Calculated properties

Task: estimate the DFT-PBE result for SnSiC2 (I-42d).
Answer: calculated smallest direct gap 1.312 eV

Measurements on HfO2 (phase not stated) find an electron affinity of 2.5 eV.
Q: What does DFT-PBEsol give for a monoclinic hafnium dioxide(010) slab (P21/c) (10.3 Å film)?
A: The electron affinity is 1.74 eV.